Task: estimate the mBEEF result for HfVMo14 (Cmmm, orthorhombic).
Answer: density of states N(E) averaged over approximately E_F ± 0.4 eV 0.548 states/eV per atom

Task: estimate the HSEsol result for HfNbAg (100) (P4/nmm, tetragonal) (5.1 Å thick layer).
Answer: theoretical E_gap 0.0 eV

Q: What does DFT-PBEsol give for AgBi2S3F (010) (P2_1/m, monoclinic) (7.9 Å thick layer)?
A: The electron affinity (EA) is 4.2 eV.

Q: What does r²SCAN+SOC give for Mg4ZnHg3F8 (R-3m, rhombohedral)?
A: The density of states N(E) averaged over approximately E_F ± 0.4 eV is 0.097 states/eV per atom.

Q: What does TM give for the (100) surface of Cu8P (I4/mmm) (15.1 Å film)?
A: The workfunction is 4.4 eV.

Task: estimate the DFT-r2SCAN result for a neutral Y vacancy (site 2 of 3) in Y7Rh3 (P63mc) (40-atom cell, Y-rich).
Answer: formation enthalpy 2.9 eV

Q: What does DFT-r2SCAN give for Nb7Mn6 (10-11) (R-3m, rhombohedral) (8.4 Å thick layer)?
A: The workfunction is 4.1 eV.

Q: What does DFT-PBEsol give for Ba2Sr8Mg (C2/m)?
A: The density of states N(E) averaged over approximately E_F ± 0.4 eV is 1.345 states/eV per atom.

Q: What does OFR2 give for Mg4Au3Bi (R-3m) (remark: doubtful: it includes the strain energy of another functional's geometry)?
A: The formation energy per atom is -0.4 eV atom⁻¹.

Q: What does DFT-HSE06 give for ScNi2Ga (110) (Fm-3m, cubic) (4.2 Å thick layer)?
A: The workfunction is 3.4 eV.

Task: estimate the DFT-HSE06 result for the (110) surface of BaAs2Te2Se6 (P-1) (13.0 Å film).
Answer: electron affinity (EA) 3.8 eV

Q: What does DFT-r2SCAN give for a neutral Al-site vacancy (VAl) in a sheet of AlGeTe3 (40 atoms/cell)?
A: The thickness between the outermost atoms is 3.771 Å, the avg. 1NN radial relaxation around the defect (+ outward, − inward) is 0.130 Å and the maximum host-atom displacement is 0.147 Å.